{"formula": "Cu(cyclo[CH2CH2CHCHCH2CHCHCH])(hfac) adsorbed on Al/Cu-terminated θ-CuAl2(101)", "case": "hfac: hexafluoroacetylacetonate", "xc": "rev-vdW-DF2", "remark": "a bond is so stretched that an adsorbate may be little more than its pieces", "adsorbate Cu–C bond length [Å]": 2.28, "d_max(O-C) within the adsorbate [Å]": 1.44, "d_max(C-F) within the adsorbate [Å]": 1.37}